First-principles data

According to PBEsol, CsKGe$_2$Bi$_2$ (P3m1, no. 156) has an elastic constant C$_{44}$ of 13.87 GPa, a ν$_H$ of 0.261, a v$_L$ (polycrystal) of 2.753 km/s, a speed of sound (shear waves, polycrystal) of 1.566 km/s and a θ$_D$ from elastic constants of 157.9 K.
At the TASK level, bismuth(III) phosphate (BiPO$_4$) (I4$_1$/a, no. 88) shows a theoretical direct band gap of 5.274 eV.
At the TM level, Cr$_2$YSi$_2$ (I4/mmm, no. 139) shows an atomic volume of 15.9 Å³/atom.
At the PBEsol level, PtMg$_2$O$_4$ (Cmmm, no. 65) (remark: doubtful) shows an electron effective mass of 0.75 m0.
At the SevenNet-0 (machine-learned potential) level, ZnPd$_4$La (F-43m, no. 216) shows an atomic volume of 18.5 Å³/atom.
At the PBEsol+D3 level, Rb$_2$SBr$_4$ (I4/mmm, no. 139) (applied [100]–[001] shear of +4.5%) (remark: doubtful) shows a hole conductivity effective mass (directional harmonic mean) of 4.393 m0.
At the PBEsol level, Ca8Ir (Fm-3m) shows a bulk elastic modulus of 20 GPa.
According to r2SCAN, Sc2GeTe4 (Fd-3m) has an atomic volume of 32.4 Å³/atom.
At the r2SCAN level, rock-salt hafnium monocarbide shows a DOS near E$_F$ (about ±0.2 eV) of 0.117 states/eV per atom.
According to HSE06+D3(BJ), VHf$_2$Se$_4$Te$_2$ (C2/m, no. 12) (at 1.5 gigapascals) has a theoretical band gap of 0.00 eV.
According to SevenNet-0 (machine-learned potential), Zn$_7$Ni (Fm-3m, no. 225) has a shear modulus (VRH average) of 9.29 GPa, an isotropic Young's modulus in the Voigt–Reuss–Hill (VRH) scheme of 27.03 GPa, an elastic constant C$_{11}$ of 117.5 GPa, an elastic constant C$_{12}$ of 90.65 GPa, an elastic constant C$_{44}$ of 7.22 GPa and a ν$_H$ of 0.455.
At the PET-OMAD-S (machine-learned potential) level, CdZn$_2$Y$_2$ (P4/mbm, no. 127) shows a shear modulus (VRH average) of 28.42 GPa, an isotropic Young's modulus in the Voigt–Reuss–Hill (VRH) scheme of 74.35 GPa, an elastic constant C$_{11}$ of 97.83 GPa, an elastic constant C$_{12}$ of 34.46 GPa, an elastic constant C$_{13}$ of 58.49 GPa and an elastic constant C$_{33}$ of 84.84 GPa.
According to PBEsol, RuMg$_2$H$_6$ (Fm-3m, no. 225) (at 3 gigapascals) has an electron effective mass of 0.69 m0.
According to HSEsol, Nb$_2$ScYSi$_2$ (Ima2, no. 46) has a DOS near E$_F$ (about ±0.4 eV) of 0.628 states/eV per atom.
At the SevenNet-l3i5 (machine-learned potential) level, InIrF$_6$ (R-3m, no. 166) (remark: without LO-TO splitting) shows a highest-frequency Γ mode without LO–TO splitting of 504 1/cm.
At the PBEsol+DMFT level, Pd$_4$RuFe$_3$Sc$_8$ (I4/mmm, no. 139) (at 12 gigapascals) shows a max. long-lived d moment (PM state) of 0.076 μ_B, a maximum instantaneous local moment of a d shell of 1.629 μ_B and a mass enhancement factor of 1.115.
At the TM level, HfSc2PdCu2Zn3 (Amm2) shows a theoretical band gap of 0.00 eV.
At the r2SCAN level, Sc2NiAlO6 (R3) shows a magnetization M of 0.10 μB per atom.
According to r2SCAN, Fe5Sn (P-3m1) has an atomic volume of 13.3 Å³/atom.
According to PET-OMat-S (machine-learned potential), InFeHf$_2$ (P4/mmm, no. 123) has a shear modulus (VRH average) of 34.43 GPa, an isotropic Young's modulus in the Voigt–Reuss–Hill (VRH) scheme of 93.28 GPa, an elastic constant C$_{11}$ of 202.5 GPa, an elastic constant C$_{12}$ of 60.85 GPa, an elastic constant C$_{13}$ of 80.46 GPa and an elastic constant C$_{33}$ of 129.2 GPa.
According to r2SCAN+SOC, Mo$_4$C$_3$ (R-3m, no. 166) has a formation energy from the elements of 0.00 eV atom⁻¹.
According to HSE06+D3(BJ), Mo$_2$NbZrS$_8$ (P-6m2, no. 187) has a formation energy from the elements of -1.17 eV atom⁻¹.
According to r2SCAN, CdCu$_4$Sc (F-43m, no. 216) has a D$_{calc}$ of 7.996 g/cc, a ⟨d$_{NN}$⟩ of 2.611 angstrom, a lattice parameter a of 6.992 angstrom and an average nearest-neighbor distance at the 16-coordinate Sc site of 2.931 angstrom.
At the r2SCAN level, triiron boride (Fe$_3$B) (Pnma, no. 62) ((010)-plane biaxial strain: +2%) shows a DOS near E$_F$ (about ±0.4 eV) of 0.508 states/eV per atom, a spin polarization near the Fermi level of -42.58 % and a maximum spin magnetic moment on a single atom of 2.808 μ_B.